Calculated properties

Compound & Space group & System & Method & Result \\
\hline
Al3BNP3 & Cm & +1% biaxial strain in the (010) plane & PET-MAD-S 1.6 (machine-learned potential) & V/N 15.8 Å³/atom \\
Ta3NbRu4 & I4/mmm & -1.6% uniaxial strain along [110] & vdW-DF3-opt2 & D(E) averaged from about 0.2 eV below to about 0.2 eV above EF 0.821 states/eV per atom \\
AlCr2Ta2C3 & P6_3/mmc & +1% biaxial strain in the (0001) plane, other dimensions held & DFT (r2SCAN) & D(E) averaged from about 0.4 eV below to about 0.4 eV above EF 0.242 states/eV per atom; spin polarization P close to the Fermi level -5.24 %; largest atomic spin magnetic moment 1.748 μ_B \\
Zn2Pd2AgAu2 & C2/m & on the lattice of Au2AgCu2Zn2 & DFT (r2SCAN) & computed electronic band gap 0.00 eV \\